Compound, Symmetry, Case, Functional, Remark, Workfunction [eV], experimental value
HfNbC₂ (110) surface, #123, 9.1 Å film, RPBE, -, 3.34, -
FePtNi₂ (110) surface, #47, 6.3 Å film, GGA-PBEsol, -, 5.25, -
oP10-iron tetraboride (010) surface, -, 10.5 Å film, GGA-PBEsol, -, 5.85, -
YVAs₄ (100) surface, #31, 5.3 Å film, DFT-LDA, -, 4.33, -
Hf₂Zr₂Se₃STe₄, -, 2D slab, GGA-PBE, -, 4.89, -
1T-titanium diselenide, #164, "2D slab, 4 layers", PBE+D3(BJ), -, 5.34, -
TaC, -, "(001) film, about 11 Å thick", GGA-PBE, -, 3.44, -
TiSiGe (110) surface, #22, 6.4 Å film, r²SCAN, -, 4.71, -
NbMoS₄, #8, "2D slab, 2 layers", r2SCAN+D3(BJ), -, 6.23, -
TaNiSi (110) surface, #216, 6.0 Å film, GGA-PBEsol, -, 4.76, -
RuCuAl₄ (11-20) surface, #166, 6.1 Å film, r²SCAN, -, 4.39, -
RuNiSi₄ (101) surface, #123, 6.4 Å film, GGA-PBEsol, -, 5.07, -
Pt2Mo-type VNi2, Immm, "(001) surface, 7.5 Å film", DFT-LDA, -, 4.89, -
CuIn₄ (110) surface, #68, 11.0 Å film, GGA-PBEsol, -, 4.12, -
PtGe2, -, "(100) film, about 12 Å thick, with Cu for the outermost Ge", DFT-LDA, -, 4.59, -
tin monophosphide (SnP), -, "(100)-oriented film, about 12 Å thick", WC, -, 4.71, -
WMoS₂Se₂, -, "point defect As_Se (next to 1 Mo and 2 W) in a sheet, 1 in 12", r2SCAN+rVV10, doubtful, 6.06, -
hafnium phosphide (HfP), #225, "(001) facet, 15.7 Å film", r²SCAN, -, 3.68, -
CuSn₄ (110) surface, #68, 8.3 Å film, revPBE, -, 3.86, -
fcc indium (001) surface, -, 21.1 Å film, DFT-LDA, -, 4.28, In (phase not stated): work function = 4.12 eV (polycrystal or average over low-index faces)
MoSn₂ (0001) surface, #180, 7.4 Å film, DFT-LDA, -, 4.45, -
B1 indium(III) nitride (001) surface, -, 18.6 Å film, DFT-LDA, -, 4.62, -
Hf₆Ta₂TeSSe₁₄, -, "point defect Vac_Hf× (site 3 of 4) in a sheet, 24-atom cell", GGA-PBEsol, -, 5.70, -
CrB-type scandium monosilicide (001) surface, #63, 5.5 Å film, GGA-PBE, -, 3.64, -
Hf₂Mo₂CN (100) surface, #65, 7.0 Å film, GGA-PBEsol, -, 3.78, -
CoZnOS, P3m1, "(11-20) surface, 5.2 Å film", GGA-PBEsol, -, 4.92, -
titanium monosilicide (TiSi), #65, "(100) facet, 9.0 Å film", GGA-PBEsol, -, 4.02, -
C54-titanium disilicide (010) surface, -, 10.2 Å film, GGA-PBEsol, -, 4.67, TiSi2 (Fddd): work function = 4 eV (approximate mid-value of reported values)
FeNiSi₂ (100) surface, #4, 13.4 Å film, GGA-PBE, doubtful, 4.60, -
PtNiGeSi, P21, "(100) surface, 9.7 Å film", r²SCAN, -, 4.79, -
nickel (Ni), -, "(0001)-oriented film, about 10 Å thick, with Au for the outermost Ni", vdW-DF2, -, 5.05, -
HfPdSi, -, "(001) film, about 11 Å thick", HSE, -, 3.85, -